{"formula": "LuIr2Si2", "sg": "I4/mmm", "case": "on the lattice of LaIr2Si2", "xc": "DFT-PBE", "density of electronic states g(E) within roughly 0.2 eV on either side of the Fermi level [states/eV per atom]": 0.320}